Calculated properties

## β-KrF2 in P42/mnm, at 8 GPa
rVV10 results
hole eff. mass (directional harmonic avg.): 1.459 m₀

## scheelite HfGeO4
vdW-DF-C09 results
calculated bandgap: 4.18 eV

## Pt2Al3 in P-3m1, applied [0001]–[1-100] shear of +1.5%
HSE03 results
calculated bandgap: 0.00 eV

## YLuH2O2S2 in Pm
MACE-MPA-0 (machine-learned potential) results
formation energy per atom: -2.15 eV per atom

## Sn9Si2C in P3m1
r2SCAN results
calculated density: 5.388 g/cm^3
mean nearest-neighbor separation: 2.576 Å
lattice parameter a: 4.320 Å
cell parameter along the c axis: 21.68 Å
Sn-site bond distance averaged over the first neighbor shell: 2.703 Å

## Cd3MgS2Se2 in Cmmm
PBEsol results
atomic volume: 20.5 Å3/atom

## Hf3Fe in Pm-3n
PBEsol+SOC results
remark: not the ground state
electronic density of states near the Fermi level (within about 0.2 eV): 1.491 states/eV per atom
maximum local spin moment: 1.948 μB
maximum magnitude of the site-projected orbital moment: 0.088 μB

## NaBiTi2O6 in R3, +2.4% biaxial strain in the (0001) plane, other dimensions held
r2SCAN results
remark: doubtful
electron band mass: 1.19 m₀